Calculated properties

Calculations on WMoTi₂C₂N₂ in Pm with MACE-MPA-0 (machine-learned potential) yield a cell volume per atom of 10.1 Å³/atom.
With r2SCAN+D3(BJ), we obtain for P substituting for S in Al2SeS in P-6m2 (1 in 8) (remark: doubtful) a total magnetic moment per cell of 1 Bohr magnetons.
Calculations on TiOBr in Pmmn with PBE+D3(BJ) yield an E_f of -2.23 eV per atom.
Calculations on the (111) facet of NaTl-type ZnLi in Fd-3m (slab thickness = 10.7 Å) with DFT (PBE) (remark: doubtful: the k-mesh, or the interpolation on it, may be too coarse) yield a DOS within ~0.2 eV of E_F of 0.370 states/eV per atom.
Calculations on the (10-10) facet of Al₆CuPt₂ in P-3m1 (slab thickness = 7.2 Å) with DFT (PBE) yield a DOS within ~0.2 eV of E_F of 0.442 states/eV per atom.
Calculations on MoSeTe in R3m with SevenNet-0+D3(BJ) (machine-learned potential) yield a lowest q = 0 optical phonon frequency ν_opt (minus sign if imaginary) of 95.68 cm-1.
Calculations on TiHfSiGeO₈ in I-4m2 with DFT (PBE) yield a cell volume per atom of 10.9 Å³/atom.
Calculations on Al₃In₂P₂As₃ in R3m with DFT-LDA yield a cell volume per atom of 23.3 Å³/atom.